Simulation summary

crystal  system  method  remark  result
Cu (111), bare  reaction [C6H6N]* + Ru(EtCp)2 → EtCp* + [C6H6N]Ru(EtCp) (Ru(EtCp)2 = bis(ethylcyclopentadienyl)ruthenium) at a full inhibitor layer of aniline (bound by aniline → C6H6N* + ½ H2; 5.4 per nm²), less one molecule per cell,, 1.48 nm² periodic slab model  optB88-vdW//r²SCAN+rVV10  not checked against measurements; a surface atom is drawn up, over an unknown barrier  E(separated products) − E(separated reactants) 3.90 eV
Al(CH3)Cl(a) → AlCl(a) + CH3(a), NiAl(110), Al/Ni termination  -  optB88-vdW//rev-vdW-DF2  this method puts whole depositions too far uphill  reaction energy with each species adsorbed separately 0.68 eV
fluorinated In2O3(111) surface of the bixbyite phase at a F coverage of 3.4 nm⁻²  ligand transfer F* + Sn(acac)2 → acac* + SnF(acac), which hands acac to a top In atom (originally bonded to 3 O and 3 F), in-plane supercell area: 1.78 nm2  ωB97M-V//r²SCAN+rVV10  not checked against measurements  ΔEr between separated reactants and separated products, surface in its lowest-lying structure found -0.57 eV
OH-terminated amorphous HfO2 (6.7 OH nm⁻²)  reaction O-[C6H11]* + HfCl4 → O-HfCl3* + [C6H11]Cl at a full inhibitor layer of 3-hexyne (bound by hexyne + H* → C6H11*; 2.5 per nm²), 1.19 nm² periodic slab model  optB88-vdW//r²SCAN+rVV10  not checked against measurements; one patch of a glass that a learned potential made; the separated products may be too high  E(separated products) − E(separated reactants) -0.28 eV
reaction Ir(Me-amd)(CO)2* → Ir(CO)2* + Me-amd* on Ir(111)  Me-amd: N,N'-dimethylacetamidinate  rev-vdW-DF2  this method puts whole depositions too far uphill  reaction energy with each species adsorbed separately -0.12 eV
MoO2Br2* → MoO2Br* + Br* on the Si-terminated (10-11) surface of hexagonal MoSi2  -  r²SCAN+rVV10//rev-vdW-DF2  this method puts whole depositions too far uphill; the surface itself rearranges  reaction energy with each species adsorbed separately -0.55 eV
bare Ru(0001)  reaction Hf(OtBu)4 → C16H35HfO4* + H* (by C-H scission; Hf(OtBu)4 = tetrakis(tert-butoxo)hafnium) at a full inhibitor layer of (dimethylamino)trimethylsilane (bound by SiMe3(NMe2) → SiC5H14N* + ½ H2; 1.9 per nm²), 1.57 nm² cell  optB88-vdW//r²SCAN+rVV10  not checked against measurements; the inhibitors move aside, over an unknown barrier  reaction energy from the separated reactants to the adsorbed products -0.45 eV
the reaction Ti(NH)I2* → Ti(NH)I* + I* on N/Ti-terminated TiN(100)  -  rev-vdW-DF2  this method puts whole depositions too far uphill  reaction energy with each species adsorbed separately 0.84 eV
the reaction Al(C2H5)2* + RuCl4* → Al(C2H5)2Cl* + RuCl3* on Al-terminated RuAl(100)  -  rev-vdW-DF2  this method puts whole depositions too far uphill; a bond is so stretched that an adsorbate may be little more than its pieces  reaction energy with each species adsorbed separately -0.77 eV
NH2NH* dissociation to NHNH* + H* over ε-TaN(10-11) with N termination  -  optB88-vdW//rev-vdW-DF2  not checked against measurements  reaction energy with each species adsorbed separately -1.63 eV
amorphous Si3N4 with 4.3 NH2 and 4.3 NH per nm², carrying the product of N-H* + Ru(EtCp)2 → N-Ru(EtCp)* + EtCpH  reaction Ru(EtCp)* + H2 → RuH* + EtCpH, 1.16 nm² periodic slab model  ωB97M-V//r²SCAN+rVV10  not checked against measurements; a structure isn't fully relaxed; its edge-sharing tetrahedra may be unusually reactive; one patch of a glass that a learned potential made; the precursor's own reaction is doubtful; the slab has a lower form  reaction energy from the separated reactants to the adsorbed products 0.82 eV; energy required to desorb the gaseous product 2.33 eV
reaction Ti(N(CH3)2)2Cl* + AlH(CH3)2Cl* → TiH(N(CH3)2)2Cl* + Al(CH3)2Cl* on Al-terminated Al3Ti(110)  -  optB88-vdW//rev-vdW-DF2  this method puts whole depositions too far uphill; an adsorbate has partly split  reaction energy with each species adsorbed separately -0.10 eV
the reaction SiN* → N* + Si* on Si-terminated tetragonal WSi2(112)  -  RPBE//rev-vdW-DF2  not checked against measurements; the surface itself rearranges  reaction energy with each species adsorbed separately -0.05 eV
surface reaction cyclo[C(CH2CH3)(SiCl)CHCHCHCH](ads) → EtCp(ads) + SiCl(ads) on Ni-terminated δ-Ni2Si(100) (b < a < c setting)  -  RPBE//rev-vdW-DF2  not checked against measurements  reaction energy with each species adsorbed separately -0.50 eV
CH3OH(ads) → CH3O(ads) + H(ads) on CoSi2(110) with mixed Co/Si termination  -  optB88-vdW//rev-vdW-DF2  not checked against measurements  reaction energy with each species adsorbed separately -0.94 eV
hydrogen-terminated Si(001)-2×1 surface, in-plane strain +3.0% (positive = tensile)  reaction H* + H* → H2(g) (recombinative desorption) with one atom from each of two neighbouring top atoms that aren't dimerised (SiH-H and SiH-H), 2.51 nm² simulation cell  rev-vdW-DF2//r²SCAN+rVV10  not checked against measurements  reaction energy including product desorption 0.22 eV; reaction energy ΔE before by-product desorption, products adsorbed 0.20 eV; energy of desorption of the gaseous product 0.03 eV
OH-terminated amorphous TiO2 (4.1 OH nm⁻²)  reaction O-H* + Ru(EtCp)2 → O-Ru(EtCp)* + EtCpH (Ru(EtCp)2 = bis(ethylcyclopentadienyl)ruthenium) at a full inhibitor layer of butanethiol (bound by BuSH + OH* → C4H9S* + H2O; 2.7 per nm²), 1.46 nm² periodic slab model  optB88-vdW//r²SCAN+rVV10  not checked against measurements; one patch of a glass that a learned potential made; the separated products may be too high  E(separated products) − E(separated reactants) 1.71 eV
H-terminated Si(001)-(2×1) with one subsurface C atom directly below the reaction site  reaction SiH2(g) + H* → SiH3* (insertion in a surface bond) at a surface Si atom, 2.36 nm² simulation cell  r²SCAN+rVV10  not checked against measurements; a structure isn't fully relaxed  reaction energy ΔE, separated reactants → product -2.93 eV
the reaction Al(C2H5)3I* + Cu* → Al(C2H5)2I* + Cu(C2H5)* on Al-terminated θ-CuAl2(001)  -  rev-vdW-DF2  this method puts whole depositions too far uphill; the surface itself rearranges  reaction energy with each species adsorbed separately -0.34 eV
OH-terminated amorphous Al2O3 (7.2 OH nm⁻²)  reaction C3H9OSi* + H2 → C3H10OSi + H* at a full inhibitor layer of chlorotrimethylsilane (bound by SiMe3Cl + H* → SiC3H9* + HCl; 2.7 per nm²), 1.11 nm² periodic slab model  HSE06-D3(BJ)//r²SCAN+rVV10  r2SCAN+rVV10 missed its lab check on layers' densities and losses; one patch of a glass that a learned potential made; other bonds change too; the slab has a lower form  reaction energy from the separated reactants to the adsorbed products 0.88 eV; E(separated products) − E(separated reactants) 2.23 eV; energy required to desorb the gaseous product 1.35 eV
dissociation of adsorbed MoI3 into adsorbed MoI2 and I on Mo(110)  -  RPBE//rev-vdW-DF2  this method puts whole depositions too far uphill; a bond is so stretched that an adsorbate may be little more than its pieces  reaction energy with each species adsorbed separately -0.42 eV
elementary step SiFI2* + * → SiFI* + I* on C54-TiSi2(111) with Si termination  -  r²SCAN+rVV10//rev-vdW-DF2  not checked against measurements  reaction energy with each species adsorbed separately -0.13 eV
dissociation of adsorbed BH2Cl into adsorbed BH2 and Cl on Ni(111)  -  rev-vdW-DF2  not checked against measurements  reaction energy with each species adsorbed separately -0.34 eV
the reaction Ta(C2H5)Br4* → Ta(C2H4)Br4* + H* on Al-terminated Al3Ta(110)  -  RPBE//rev-vdW-DF2  this method puts whole depositions too far uphill  reaction energy with each species adsorbed separately 0.58 eV
dissociation of adsorbed SiHOCH3 to adsorbed CH3O and SiH on Si-terminated HfSi(210) (lattice constants b < c < a)  -  RPBE//rev-vdW-DF2  not checked against measurements  reaction energy with each species adsorbed separately -0.05 eV
dried amorphous SiO2, with strained, exposed Si and 1.4 free OH per nm²  reaction O-H* + SnCl4 → O-SnCl3* + HCl, 1.45 nm² cell  r²SCAN+rVV10  not checked against measurements; one patch of a glass that a learned potential made; the slab has a lower form  reaction energy from the separated reactants to the adsorbed products -0.13 eV; E(separated products) − E(separated reactants) 0.16 eV; energy required to desorb the gaseous product 0.29 eV
the reaction cyclo[C(CH2CH3)(Si)CHCHCHCH]* → (EtCp)* + Si* on Ru/Si-terminated CsCl-type RuSi(110)  -  rev-vdW-DF2  not checked against measurements  reaction energy with each species adsorbed separately 0.14 eV
Si0.5Ge0.5(100)-(2×1), with one H on each dimer atom  etch step H(g) → H (on its neighbour Si), with the surface's Ge-Si parted (the first reaction of H• near the Ge-Si back bond of (*Si)2(*SiH)GeH), at a site where one Si atom starts bonded to Si at 2.35, Ge at 2.38, Ge at 2.40, Ge at 2.41 Å, 1.22 nm² cell  rev-vdW-DF2//r²SCAN+rVV10  not checked against measurements; one random arrangement of the alloy  ΔE_rxn (separated reactants → product) -1.34 eV
OSG (SiCOH) with one methyl group per three Si atoms (modeled as Si30C10O55H30)  reaction Si-O + H2 → Si-H + H-O of one molecule with one Si-O bond, representative scissile bond of 1.61 Å, attacked Si center 4-fold coordinated by O, departing O 2-fold by Si with a bond angle of 142°  r²SCAN on r²SCAN+rVV10 geometries  the same calculation in r2SCAN+rVV10 missed its lab check on reaction energies; the glass is a bond-switching model  reaction energy relative to the gas-phase molecule and the pristine glass (negative = exothermic) 1.44 eV
CHCHC(a) → CHC(a) + CH(a), HfN(100), Hf/N termination  -  r²SCAN+rVV10//rev-vdW-DF2  not checked against measurements; the program warned about an electronic state  reaction energy with each species adsorbed separately 0.82 eV
decomposition of adsorbed CHNH to adsorbed HCN and adsorbed H on silicon-terminated TiSi(210) (indexed with b < c < a)  -  r²SCAN+rVV10//rev-vdW-DF2  not checked against measurements  reaction energy with each species adsorbed separately 0.06 eV
Rh(acac)3* → Rh(acac)2* + acac* on Rh(211)  acac: acetylacetonate  r²SCAN+rVV10//rev-vdW-DF2  this method puts whole depositions too far uphill; the slab's lower magnetic state isn't used  reaction energy with each species adsorbed separately -2.59 eV